DFT results

## H-passivated Si(100)-2×1 with each dimer atom bonded to one H, reaction Si-H* + Ru(EtCp)(dmpd) → Si-Ru(EtCp)* + Hdmpd (Ru(EtCp)(dmpd) = (2,4-dimethylpentadienyl)(ethylcyclopentadienyl)ruthenium), 10 Pa gas pressure, 1.18 nm² cell
transition-state theory on HSE06-D3(BJ)//r2SCAN+rVV10 results
remark: not checked against measurements
Arrhenius activation energy for product desorption into the gas phase at 250 °C: 1.65 eV
log10 of the rate coefficient for desorption of the gaseous product in s⁻¹ at 250 °C: 3.9

## amorphous 10:1:1 indium-gallium-zinc oxide, In atom (bonded to 5 O at 2.09 to 2.27 Å), pristine, quenched model 2
HSE06 on r2SCAN geometries results
remark: such values missed their lab check, which had only other elements; a learned potential made the glass
¹¹⁵In NQCC (C_Q): -133 MHz

## the gas-phase dissociative electron attachment e⁻ + Al(iPr)Cl2 → AlCl2 + iPr⁻
r2SCAN-D4//ωB97X-D3(BJ) results
remark: not checked against measurements
thermochemical threshold at 0 K: 3.20 eV

## amorphous InGaZnO4 cooled from the melt at 270 K/ps, hydroxyl's O at interstitial H (charge -1; with two electrons trapped on metals)
r2SCAN ΔSCF results
remark: a learned potential made the glass; some sites may ionize in a larger cell; some sites aren't minima in HSE06; most sites include a lasting rearrangement of the glass; most sites are probably less stable than at charge +1
1σ of the O 1s CLS (N = 32 sites): 0.54 eV

## beta-silicon nitride, complex of hydrogen in an interstitial position and the nitrogen vacancy, charge -1, spin 1/2, on the N site with 3 Si at a mean 1.74 Å, about C1 symmetry, nucleus: H with 2 Si at 1.58 to 1.71 Å, part of the defect, 1.58 Å from the atom with the most spin
DD-PBE0 on HSE06 geometries results
remark: this charge is never the stable one
¹H Fermi contact coupling: 21.3 MHz
T(¹H) (A∥ = A_iso + 2T): -7.05 MHz
Voronoi atomic spin population ρ: 0.085 electrons

## a C dangling bond (backed by three Si) near the interface of Al2O3 on 4H-SiC(0001), 1.0 Å into the 4H-SiC from interface 2, the C face, (000-1), of 4H-SiC against Al2O3, total charge +1, reaction: among the atoms of C-H + H in a bond of the channel, a step that breaks C-Si, C-H and Si-H and forms C-H, C-Si and O-Al
HISS results
remark: one path at one site in one model; the same calculation in HSE06 missed its lab check
reaction energy: 0.52 eV

## the aqueous oxidation of the Si-Si bond of SiH(GeH3)2-SiH3 (a cluster model of SiGe) by HO2⁻, 3 further explicit waters, etchant at 1 mol/L, multistep oxidation
ωB97M-V/C-PCM//B3LYP-D4 results
remark: this method missed its lab check
free energy of the pre-reaction complex with respect to the isolated reactants at 25 °C: 25.9 kJ mol⁻¹
G_rel of the 1st TS (forming Si–O bond, 25 °C, zero at separated reactants): 33.7 kJ mol⁻¹
Gibbs free energy of the intermediate (bond intact) relative to the separated reactants at 25 °C: 15.6 kJ mol⁻¹
G(TS2) − G(separated reactants) at 25 °C (TS2: Si–O formation, Si–Si and O–O cleavage): 51.2 kJ mol⁻¹
Gibbs free energy change from the separated reactants to the product complex at 25 °C: -486.4 kJ mol⁻¹

## dried a-SiO2 with strained, exposed Si sites and 1.4 free OH/nm², reaction [C4H9S]* + HfCl4 → Cl* + [C4H9S]HfCl3 at a full inhibitor layer of butanethiol (bound by BuSH → C4H9S* + H*; 0.7 per nm²), in-plane cell area 1.45 nm²
HSE06-D3(BJ)//r2SCAN+rVV10 results
remark: not checked against measurements; one patch of a glass that a learned potential made; the slab has a lower form
apparent activation energy relative to the separated reactants: 0.46 eV
reaction barrier from the adsorbed state: 1.57 eV
reaction energy to the adsorbed products, relative to the separated reactants: -0.24 eV
net reaction energy with reactants and products at infinite separation: 0.73 eV

## bare Mo(110), reaction IiPr → C9H15N2* + H* (by C-H scission; IiPr = 1,3-diisopropylimidazol-2-ylidene), 1.12 nm² cell
optB88-vdW//r2SCAN+rVV10 results
remark: r2SCAN+rVV10 missed its lab check on barriers
reaction barrier from the adsorbed state: 0.80 eV
apparent activation energy relative to the separated reactants: -2.63 eV

## single gas-phase pair of neutral Al and Ca atoms, for the lowest-energy unrestricted determinant found
scalar-relativistic LDA results
remark: unlike r2SCAN's
number of unpaired electrons (nα − nβ) at r = 1.1 Å: 1

## gaseous GeMe3(OH)⁺, doublet, cation of: hydroxytrimethylgermane
ωB97X-D3(BJ) results
largest C–Ge–O bond angle: 117 deg

## cyclic adsorbate cyclo[CCCH2CH2CHCHCHCH2] on a Rh(211) slab
rev-vdW-DF2 results
net Bader charge of the adsorbate: -0.37 e
work function change upon adsorption at one adsorbate per 1.07 nm²: -0.88 eV
top harmonic vibrational frequency of the adsorbed species: 3022 1/cm

## O-vacancy defect near the interface of an amorphous Al2O3 film on amorphous In3GaZn2O8, 0.4 Å into the amorphous Al2O3 from interface 2, total charge +2, reaction: H in the O vacancy + H on a nearby anion → the vacancy + H2
r2SCAN meta-GGA results
remark: one path at one site in one model; only H's modes are counted; not checked against measurements
ZPE(TS) − ZPE(initial state), H isotope: -0.148 eV
zero-point energy of the transition state minus that of the reactant state, with deuterium: -0.105 eV
ZPE(transition state) − ZPE(final state) for hydrogen: -0.033 eV
change in reverse barrier height due to zero-point energy, D case: -0.023 eV
zero-point vibrational energy (ZPVE) correction to the energy of reaction, with H: -0.116 eV
ZPE correction to the reaction energy (D): -0.082 eV

## gas-phase reaction Al(CH3)2Cp → Al(CH2)Cp + CH4
r2SCAN-D4//PBE0-D3(BJ) results
remark: the same calculation in ωB97M-V missed its lab check on main-group barriers
single-step activation enthalpy at 298 K: 289.3 kJ mol⁻¹

## a single H adatom on Ni(100)
r2SCAN+rVV10 results
remark: not checked against measurements
Eb of the adatom relative to the free atom (negative = bound): -2.956 eV

## polar o-HfO2 (101) (bulk Pmn2_1, free-standing slab, 4 cation layers), indexed to lattice parameters 3.4, 5.1 and 3.8 Å, clean slab, sides designated by its bulk-truncated polarization
r2SCAN+rVV10 results
remark: not checked against measurements; the film left that phase as it relaxed, and what it became depends on the search
ECoN in cation layer 1 (numbered from the positive face of the polarization): 4.8
ECoN in cation layer 2 (numbered from the positive face of the polarization): 6.1
ECoN in cation layer 3 (numbered from the positive face of the polarization): 6.1
ECoN in cation layer 4 (numbered from the positive face of the polarization): 4.8

## InP in F-43m, interstitial He at the intrinsic stacking fault on (111), charge 0, relative to its lowest site in the bulk
PBEsol on rescaled r2SCAN geometries (VASP) results
remark: not checked against measurements
site energy at 1.8 Å from the fault center toward the anion face, next to 3 In and 3 P: -0.167 eV

## reaction AsOCl3(g) + e⁻ → AsCl3⁻(g) + O(g)
r2SCAN-D4//ωB97X-D3(BJ) results
remark: not checked against measurements
thermochemical threshold at 0 K: 1.21 eV

## gaseous VI, name: vanadium monoiodide
r2SCAN-D4//ωB97X-D3(BJ) results
remark: not checked against measurements; probably a little low, as the bonds to iodine come out too short
EA (vertical): 0.92 eV

## amorphous 1:1:4 indium-gallium-zinc oxide, Zn atom (bonded to 4 O; 2.64 Å from the defect) at interstitial H (charge +1; as a hydroxyl; nearest metals Zn at 2.3 Å, Zn at 2.4 Å, Zn at 2.4 Å, In at 2.5 Å and Zn at 2.6 Å)
LAK on r2SCAN geometries results
remark: such values missed their lab check; a learned potential made the glass; includes a lasting rearrangement of the glass
⁶⁷Zn quadrupolar coupling constant C_Q: 27.9 MHz

## gas-phase formation of BCl2CH2CH3 and Al(C2H5)2Cl from BCl3 and Al(C2H5)3 via ligand exchange
transition-state theory with Eckart tunneling on r2SCAN-D4//ωB97X-D3(BJ) results
remark: not checked against measurements; overstated, as the saddle lies below the reactants
log10 rate constant (cm3 molecule-1 s-1, 100 °C, high-P limit): -15.0
log10 rate constant (cm3 molecule-1 s-1, 200 °C, high-P limit): -15.0
log10 rate constant (cm3 molecule-1 s-1, 300 °C, high-P limit): -15.0
log10 rate constant (cm3 molecule-1 s-1, 400 °C, high-P limit): -14.9

## In dangling bond (backed by two As and two O) near the interface of Al2O3 on In-terminated InAs(001), 1.0 Å into the InAs from interface 1, the upper cation-terminated (001) face of InAs against Al2O3, total charge 0, reaction: In• + H2 → In-H + H
RPBE results
remark: one path at one site in one model; the released atom ends up bonded, not free; may include a change elsewhere in the stack; a carrier stays in the bands, so the reacting atoms have another charge; not checked against measurements
ΔE‡ (forward): 2.15 eV
Ea,rev: 0.55 eV
reaction energy: 1.60 eV

## layered hexagonal (held flat) Al0.67Sc0.33N with compensating vacancies on 2.08% of the cation sites and compensating vacancies on 2.08% of the N sites, fully relaxed, single Al31Sc16N47 SQS
r2SCAN+rVV10 results
mean Al charge state from Bader partitioning, positive for electron loss: 2.51 e
mean Sc charge state from Bader partitioning, positive for electron loss: 1.88 e
mean N charge state from Bader partitioning, positive for electron loss: -2.29 e

## wurtzite Al0.67Sc0.33N with 8.33% Y on the cation sublattice, film orientation (0001), +2% biaxial strain, single quasi-random Al28Sc16Y4N48 supercell, mono-domain
r2SCAN+rVV10 results
remark: not checked against measurements
elastic tensor component C11: 266 GPa
elastic tensor component C12: 141 GPa
elastic tensor component C13: 130 GPa
elastic tensor component C33: 155 GPa
elastic tensor component C44: 111 GPa

## tetragonal tungsten disilicide in No. 139, W-site Al at a (110) planar stacking fault (SF), fault vector 1/4[1-11]
r2SCAN meta-GGA results
remark: not checked against measurements
segregation energy at the site closest to the fault plane (negative = bound): -0.292 eV

## gas-phase reaction MoF5(NCO) → MoF5 + NCO
a collision-limit estimate on CCSD(T)//PBE0-D3(BJ) results
remark: not checked against measurements
log10 of an upper bound on the high-pressure rate constant in s⁻¹ at 200 °C: -5.8
log10 of an upper bound on the high-pressure rate constant in s⁻¹ at 300 °C: -1.4
log10 of an upper bound on the high-pressure rate constant in s⁻¹ at 400 °C: 1.7

## the reaction CH3CHCH* → CH3CCH* + H* on Al-terminated RuAl(100)
rev-vdW-DF2 results
remark: this method missed its lab check
Ea from the adsorbed reactant: 1.06 eV

## SiCl(ads) layer on NiSi(010) (Ni/Si-term., b < a < c), slab cell with a surface area of 1.16 nm²
rev-vdW-DF2 results
remark: not checked against measurements
average formation energy per adsorbate at a coverage of 0.9 nm⁻², relative to gas-phase SiH4, HCl and H2: -1.85 eV
average formation energy per adsorbate at a coverage of 6.9 nm⁻², relative to gas-phase SiH4, HCl and H2: -2.01 eV
average formation energy per adsorbate at a coverage of 7.8 nm⁻², relative to gas-phase SiH4, HCl and H2: -1.79 eV
average formation energy per adsorbate at a coverage of 8.7 nm⁻², relative to gas-phase SiH4, HCl and H2: -1.60 eV

## a-GaZnO (Ga:Zn = 2:1), Ga atom (bonded to 4 O; 3.78 Å from the defect) (the higher in shift of 2 such) at an O vacancy (charge 0; the missing O was bonded to 3 Ga; nearest metals Ga at 1.4 Å, Ga at 1.6 Å, Ga at 2.3 Å, Zn at 3.2 Å and Ga at 3.3 Å)
r2SCAN meta-GGA results
remark: not checked against measurements; a learned potential made the glass; with the core hole its sign may differ
initial-state Ga 1s core-level shift (CLS) from the mean Ga binding energy in the defect-free film: 0.27 eV
initial-state ΔBE(Ga 1s) vs. the same atom without the defect: -0.29 eV

## HfO2 + 18.8 at.% Al (cation basis), orthorhombic Pbca, antipolar, with 4.69% of O sites empty to balance the dopant charge, fully relaxed, single Hf26Al6O61 SQS
r2SCAN+rVV10 results
mean Al charge state from Bader partitioning, positive for electron loss: 2.58 e
mean Hf charge state from Bader partitioning, positive for electron loss: 2.72 e
mean O charge state from Bader partitioning, positive for electron loss: -1.41 e

## ZnTe in F-43m, In on Zn's site
HSE06 hybrid DFT results
r_min(In–Te), charge state q = +1: 2.77 Å
In dopant offset from the lattice site at q = +1: 0.04 Å
r_min(In–Te), charge state q = -1: 2.91 Å
In dopant offset from the lattice site at q = -1: 1.88 Å

## hexagonal indium(III) nitride in No. 186, Tl_In at the (10-10) IDB* inversion domain boundary, in the q = 0 charge state
r2SCAN meta-GGA results
thallium Bader net charge at the nearest site to the fault plane: 1.13 e
shortest interatomic distance from Tl at the site adjacent to the fault plane (closest site): 2.221 Å
Bader charge on Tl in the bulk-like region far from the fault: 1.13 e
dNN(Tl) far from the fault: 2.242 Å
defect relaxation volume away from the fault, in the bulk-like region: 3.8 Å3